DFT results

* a C dangling bond (backed by three Si) near the interface of SiO2 on the polar faces of 4H-SiC, 0.8 Å into the 4H-SiC from interface 2, the C face, (000-1), of 4H-SiC against SiO2, total charge 0, reaction: C-H → bare C + H in a nearby bond: HISS (remark: one path at one site in one model; the same calculation in HSE06 missed its lab check) ΔE‡ (forward) 3.90 eV, reverse activation energy 0.27 eV, energy of the final state relative to the initial state 3.63 eV